{"compound": "CH3C(CH)OH adsorbed on Al-terminated NiAl(100)", "method": "rev-vdW-DF2", "remark": "some starts fell apart, so it may be short-lived", "shortest interfacial C–Al bond, adsorbate C to surface Al [Å]": 1.99, "shortest interfacial O–Al bond, adsorbate O to surface Al [Å]": 1.95, "intramolecular C–H bond length of the adsorbed species [Å]": 1.10, "longest C-C bond length in the adsorbate [Å]": 1.49, "intramolecular C–O bond length of the adsorbed species [Å]": 1.45, "intramolecular O–H bond length of the adsorbed species [Å]": 0.98}
{"compound": "a-InZnO (In:Zn = 1:1)", "system": "O atom (bonded to 2 In and 2 Zn; 3.09 Å from the defect) at an O vacancy holding one H (charge -1; as H on metal; the missing O was bonded to 1 In and 2 Zn; nearest metals Zn at 1.7 Å, Zn at 1.9 Å, In at 2.1 Å, Zn at 3.3 Å and Zn at 3.5 Å)", "method": "DFT (r2SCAN)", "remark": "not checked against measurements; a learned potential made the glass; it may ionize in a larger cell; metals trap two of the electrons, and in HSE06 such forms are almost never as stable as charge +1; without the cell's charged background, about 0.2 eV higher per unit of positive charge; with the core hole its sign may differ", "initial-state O 1s core-level binding energy shift relative to the O average in the defect-free film [eV]": 0.04, "initial-state O 1s core-level shift (CLS) from the same atom's binding energy in the pristine structure [eV]": -0.16}
{"compound": "tetragonal strontium titanate", "space_group": "No. 140", "system": "Mo incorporated on the Ti sublattice, charge -1, spin 3/2, about C4h symmetry, nucleus: Mo with 6 O at 2.02 Å, part of the defect and with the most spin", "method": "hybrid DFT (HSE06)", "remark": "transition-metal guests' couplings missed their lab check; some of the distortion may be the host's own; the orbital term is left out, and may be large", "⁹⁵Mo HFC tensor principal component closest to zero [MHz]": 73.7, "principal value of A(⁹⁵Mo) second largest in magnitude [MHz]": 73.7, "⁹⁵Mo HFC tensor principal component (largest in magnitude) [MHz]": 73.9, "core spin-polarisation contribution to A_iso(⁹⁵Mo) [MHz]": 13.5}
{"compound": "MoH2Cp2* → MoH2(Cp)* + (Cp)* on Mo(321) precovered with 10.8 O per nm²", "system": "1.67 nm² cell", "method": "RPBE//rev-vdW-DF2", "remark": "the saddle has no imaginary mode on a rigid slab", "ETS relative to the gas-phase reactant [eV]": 0.39, "change in transition-state energy from the clean surface, with both energies relative to the gas [eV]": 2.64}
{"compound": "wurtzite BeO", "space_group": "P63mc", "system": "F on O's site next to a vacancy of Be, in its lowest form at each charge", "method": "HSEsol", "remark": "the spin is unsure; not checked against measurements", "lowest eigenvalue of the elastic dipole tensor in charge state +1, with the Fermi level at the VBM (positive for lattice expansion) [eV]": -0.6, "P2 (principal elastic dipole components ordered P1 ≤ P2 ≤ P3, positive = expansive), q = +1, EF = E_VBM [eV]": 3.3, "P1 in the +1 charge state for EF = Ev (elastic dipole principal values ordered P1 ≥ P2 ≥ P3, positive for dilatation of the crystal) [eV]": 7.2}
{"compound": "hexagonal lanthanum oxide", "system": "Co incorporated on the La sublattice", "method": "r2SCAN with HSE06 band edges", "remark": "a further charge may be stable; a charge may not be stable; this method missed its lab check", "lowest thermodynamically stable charge state [e]": -4}
{"compound": "NbN", "space_group": "P-6m2", "system": "dissolved Bi, rich limits set by the pure elements or spontaneous vacancies, ignoring other compounds", "method": "DFT (r2SCAN)", "remark": "this method missed its lab check", "equilibrium activation energy for diffusion by the Nb vacancy mechanism, relative to its most stable site (Nb-rich limit) [eV]": 6.22, "equilibrium activation energy Q for diffusion via Nb vacancies in the N-rich limit, measured from its lowest-energy site [eV]": 3.56}
{"compound": "gaseous Ni(SiHCl2)(acac)", "system": "acac: acetylacetonate", "method": "ωB97M-V//ωB97X-D3(BJ)", "remark": "a ground state's spin is unsure", "ground-state spin multiplicity (2S+1)": 1}
{"compound": "ZnInGaO₄ (indium gallium zinc oxide)", "space_group": "No. 160", "system": "As incorporated on the O sublattice, ordered model, (1 Ga + 3 Zn)-coordinated O site, charge -1, no free-carrier scattering, 1e20 defects/cm³, averaged over directions", "method": "r2SCAN + T-matrix and Boltzmann transport", "remark": "this method missed its lab check on dopants that give free carriers; the defect's scattering is probably a little low; the change in the bonds probably reaches beyond the atoms calculated; the real, disordered material conducts heat much less well; probably a little high, from the phonon mesh", "reduction in lattice thermal conductivity at room temperature [%]": 29, "defect-induced thermal resistivity at room temperature [m K/kW]": 17}
{"compound": "rocksalt magnesium oxide", "system": "defect pair of Al incorporated on the Mg sublattice and N incorporated on the O sublattice, charge +1, spin 1/2, about C2v symmetry", "method": "PBEsol on HSE06 geometries", "total spin-up minus spin-down population of the Al atoms [electrons]": 0.00, "total spin-up minus spin-down population of the Mg atoms [electrons]": 0.05, "total spin-up minus spin-down population of the N atoms [electrons]": 0.68, "total spin-up minus spin-down population of the O atoms [electrons]": 0.28}
{"compound": "SiH₃Cl(ads) → SiH₃(ads) + Cl(ads) on Si-terminated NiSi₂(111), CH₂CHCH₂-precovered at 5.2 nm⁻²", "system": "1.15 nm² cell", "method": "r2SCAN+rVV10//rev-vdW-DF2", "remark": "the same calculation in rev-vdW-DF2 missed its lab check on clean surfaces' barriers; the surface itself rearranges; the layer has a lower arrangement that the search missed; the layer rearranges into a higher form than its reference, and a lower one may exist; the search may have missed a lower arrangement of the layer; only an estimate, as no saddle converged", "activation energy from the adsorbed reactant [eV]": 2.25, "reverse barrier height, Eb,rev, from products at infinite separation on the surface [eV]": 2.92}
{"compound": "aqueous conversion of [Ni(CH2N5)2(OH)(H2O)3]⁻ (octahedral, triplet, ligand bound by 2 ring N) to [Ni(CH2N5)2(OH)(H2O)2]⁻ (square pyramidal, triplet, ligand bound by 2 ring N)", "system": "balanced by liquid water; ligand, in any protonation state: 5-aminotetrazolate", "method": "PBE0-D3(BJ)/SMD//B3LYP-D4 with no outer waters", "remark": "not checked against measurements; a species may have a lower form", "Gibbs energy change under standard-state conditions at 25 °C [kJ mol⁻¹]": -1.6}
{"compound": "alpha-cristobalite SiO₂ (101) surface carrying 4.9 × 10¹⁴ single silanols/cm²", "system": "gain peak (mostly the N-N stretch of NH2 bonded to N) in the infrared difference spectrum (after less before, reacting groups only, field normal to the surface, 20 cm-1 line width) of the step O-MoCl4* + N2H4 → O-MoCl3(NHNH2)* + HCl (earlier: MoCl5 binds at O-H and loses Cl as HCl), 1.6 nm² cell", "method": "r2SCAN+rVV10", "remark": "such values missed their lab check in r2SCAN+rVV10; the product may have lower forms", "harmonic frequency [cm^-1]": 1287}
{"compound": "orthorhombic Hf0.5Zr0.5O2 between W(001) electrodes with 6.0 more O per nm²", "system": "O atom (bonded to 1 W at 2.03 Å and 2 Zr at 2.12 to 2.15 Å; 3.1 Å from the defect's centre; 2.2 Å into the orthorhombic Hf0.5Zr0.5O2 from the electrode's outer plane that the polarization points towards) at N on O's site (in the electrode's outer plane that the polarization points towards) in a stack", "method": "LAK ΔSCF on r2SCAN geometries", "remark": "atoms' shifts narrowly missed their lab check; one small model of the interface; the stack has a lower, rebuilt form; includes a wider rearrangement of the stack; atoms move off their sites", "XPS binding-energy shift of O 1s from the same atom's defect-free value [eV]": 0.73}
{"compound": "clean Ru(0001) surface", "system": "band of the symmetric Mo-Cl stretch of Cl bonded to Mo and Ru (one mode per cell) at the reacting site after the step MoCl3* → MoCl2* + Cl* (earlier: MoCl5 dissociates at its bond to Cl, then the fragment gives Cl to the face), 1.0 nm² cell", "method": "rev-vdW-DF2", "remark": "other bonds also changed, which the equation doesn't show; the product may have lower forms", "average bond length for the stretching mode [Å]": 2.355}
{"compound": "Ta(CH3)3Cl2 adsorbed on Al-terminated Al3Ta(110) precovered with 3.6 CH3CH(CH2)CH3 per nm²", "system": "1.4 nm² cell", "method": "rev-vdW-DF2", "sum of net atomic Bader charges over the adsorbate [e]": -0.01, "change in work function due to adsorption [eV]": -0.05, "harmonic ν_max of the adsorbate [cm^-1]": 3035}
{"compound": "clean Ta(110) surface", "system": "O atom (in CO; bonded to C, and to 3 Ta of the surface) of reacted CO2 (split into CO (on Ta) and O (on Ta)), coverage 0.81 per nm²", "method": "r2SCAN on r2SCAN+rVV10 geometries", "remark": "other products may be lower", "Bader atomic charge q(O) in the electronic ground state [e]": -1.24, "net Bader charge of the core-ionized oxygen atom, core-hole charge included [e]": -0.80, "change in adsorbate Bader electron population from the ground state to the core-hole state (overestimates electron transfer)": 0.72}
{"compound": "clean monoclinic ZrO₂(1̄11) slab", "system": "surface Zr atom (bonded to 6 O, and to O of the adsorbate; 1.4 Å below the adsorbate-free surface's top heavy atom; one of 2 alike) beside intact adsorbed O3, coverage 0.75 per nm²", "method": "r2SCAN+rVV10", "smallest bonded Zr–O distance [Å]": 2.02, "maximum Zr–O bond length [Å]": 2.33, "interatomic distance of the Zr-O bond (substrate to adsorbate) [Å]": 2.25}
{"compound": "MoCo₂B₄", "space_group": "No. 71", "system": "(111) top surface, current in that plane and perpendicular to [1-10], single crystal with fully diffuse surfaces", "method": "r2SCAN + a Boltzmann size-effect model", "remark": "not checked against measurements; its bulk resistivity comes from a calculation that missed its lab check", "line resistivity at 295 K (5 nm CD, aspect ratio 1) [uOhm cm]": 64.5, "line resistivity at 295 K (10 nm CD, aspect ratio 1) [uOhm cm]": 40.0, "line resistivity at 295 K (20 nm CD, aspect ratio 1) [uOhm cm]": 27.3}
{"compound": "InMe3 adsorbed on GaAs(110), with one OH on each top Ga and one H on each top As", "system": "coverage 0.74 per nm², reacted: split into InC2H8O (with H2O from the surface, unbound) and CH3 (on Ga), 1 In-C bond opened", "method": "rev-vdW-DF2//r2SCAN+rVV10", "remark": "not checked against measurements; the surface is metastable, as it has a lower form; other products may be lower", "reactive adsorption energy E_ads vs. gas-phase adsorbate (more negative = stronger binding) [eV]": -1.67}
{"compound": "clean Si(001)-(2×1) surface", "system": "band of the Si-B stretch of BH2 bonded to Si and Sn (one mode per cell) at the reacting site after the step BH3(g) → BH2* + H* (at the two atoms of one dimer (bare Si and bare Sn)), 2.4 nm² cell", "method": "DFT (PBEsol)", "remark": "the product may have lower forms", "average bond length for the stretching mode [Å]": 2.056}
{"compound": "alpha-alumina", "system": "defect pair of Cl incorporated on the O sublattice and Ge incorporated on the Al sublattice, charge -1, spin 1/2, about C1 symmetry, nucleus: Cl with 3 Al at 2.12 to 2.22 Å and 1 Ge at 2.65 Å, part of the defect, 2.65 Å from the atom with the most spin", "method": "hybrid DFT (HSE06)", "remark": "the isotropic part lacks core polarization; in a test radical the isotropic part was over 25% off the all-electron value", "isotropic hyperfine parameter A_iso of chlorine-35 [MHz]": 36.2, "b(³⁵Cl) (with A∥ = a + 2b) [MHz]": 4.37}
{"compound": "O-covered W(110) (0.50 ML, threefold sites, 2×1)", "system": "surface O atom (bonded to 3 W, and to Mo of the adsorbate; 0.1 Å above the adsorbate-free surface's top heavy atom) beside reacted Mo(CO)6 (split into C5MoO5 (on O) and CO (on W)), coverage 0.88 per nm²", "method": "PBEsol ΔSCF on r2SCAN+rVV10 geometries", "remark": "its lab check passed, but had no case like this; other products may be lower", "O 1s core-level binding energy (CLBE, Fermi-level reference, aligned to one measured peak) [eV]": 531.32}
{"compound": "F diffusion toward the bulk at the N-terminated (101̄1) face of ε-phase TaN", "system": "the most weakly bound atom of an adsorbed layer of 4.8 F atoms/nm² (4 per cell), with the others left on the surface, from its most stable site on the surface to that up to 2.15 Å deep", "method": "rev-vdW-DF2 + harmonic transition-state theory", "remark": "not checked against measurements; the saddle leads to a state with a displaced host atom", "log₁₀(k/s⁻¹) at 200 °C": -35.5, "log₁₀(k/s⁻¹) at 300 °C": -27.0, "log₁₀(k/s⁻¹) at 400 °C": -21.1}